| Compound | Case | Method | Remark | Core-level Nb 3d binding-energy shift (relative to Nb on Hf's site at charge +1) [eV] |
|---|---|---|---|---|
| baddeleyite-type HfO₂ | Hf vacancy defect paired with a Nb-for-Hf substitution (v_Hf–Nb_Hf), charge -3, atom: Nb with 7 O at 1.81 to 2.40 Å, part of the defect | HSE06 ΔSCF on r2SCAN geometries | such values missed their lab check, which had only other elements | -1.34 |